With r2SCAN+rVV10, we obtain for the reaction BuSH → SBu* + H* (by S-H scission, opening one of the surface's Si-Si bonds; BuSH = butanethiol) on Si(100)-2×1:H, with a single H on every dimer atom (1.18 nm² supercell) a length of the new H-Si bond in the product of 1.49 Å and a length of the new S-Si bond in the product of 2.15 Å.
With r2SCAN+rVV10, we obtain for the reaction SiH3* → SiH2* + H* (decomposition of an adsorbed fragment; the group's H moves to a surface Si atom that is three or more bonds from its site, and its Si atom bonds to a surface Ge atom that is bonded to its site) at the two atoms of one dimer (Si-SiH3 and Ge-H) on otherwise clean silicon (001)-(2×1) surface (2.36 nm² surface cell) (remark: a bare dimer is flat rather than buckled in some state) a H-Si bond length of the newly formed bond in the product of 1.49 Å and a Si-Ge bond length of the newly formed bond in the product of 2.38 Å.
With r2SCAN+rVV10, we obtain for the reaction C8H18O3P* + H2 → OctPO3H2 + H* at a full inhibitor layer of octylphosphonic acid (bound by OctPO3H2 + OH* → PC8H18O3* + H2O; 0.7 per nm²) on methylated a-SiO2 (SiOCH model) with 2.8 Si-CH3 and 1.4 OH per nm² (1.45 nm² supercell) (remark: one patch of a glass that a learned potential made; the slab may have a lower form) a length of the new H-Si bond in the product of 1.47 Å.
Calculations on the reaction SiH2* → SiH* + H* (decomposition of an adsorbed fragment; the group's H moves to a surface Si atom that is two bonds from its site) bridging the two atoms of one dimer (Si and Si) on otherwise clean Si(001)-2×1 with one P atom in the nearest like top site not bonded to the site (2.36 nm² surface cell) with r2SCAN+rVV10 yield a H-Si bond length of the newly formed bond in the product of 1.49 Å.
Calculations on the reaction PH2* → PH* + H* (decomposition of an adsorbed fragment; the group's H moves to a surface Si atom that is two bonds from its site) at two neighbouring atoms of a step's edge (Si-PH2 and bare Si) on 4H-SiC(000-1) with bilayer-height steps and H termination away from the reaction site (2.62 nm² surface cell) with r2SCAN+rVV10 yield a H-Si bond length of the newly formed bond in the product of 1.50 Å.